Calculated properties

| compound | case | method | remark | mean QTAIM charge of the cations in cation plane 1 from the surface at the positive end of the polarization [e] | mean QTAIM charge of the cations in cation plane 2 from the surface at the positive end of the polarization [e] | mean QTAIM charge of the cations in cation plane 3 from the surface at the positive end of the polarization [e] | mean QTAIM charge of the cations in cation plane 4 from the surface at the positive end of the polarization [e] | mean QTAIM charge of the cations in cation plane 5 from the surface at the positive end of the polarization [e] | mean QTAIM charge of the cations in cation plane 6 from the surface at the positive end of the polarization [e] |
|---|---|---|---|---|---|---|---|---|---|
| a free-standing (001) film of 12 cation layers cut from polar orthorhombic (Pca21) ZrO2 | polar axis c, bare, faces named by its polarization as cut | r2SCAN+rVV10 | not checked against measurements; the film left that phase as it relaxed, and what it became depends on the search | 2.58 | 2.66 | 2.67 | 2.67 | 2.67 | 2.67 |